Computed values

HSE12 predicts that a (11-20)-oriented surface of Ir3Si2 (#164) (film thickness 6.0 Å) has a calculated band gap of 0.00 eV.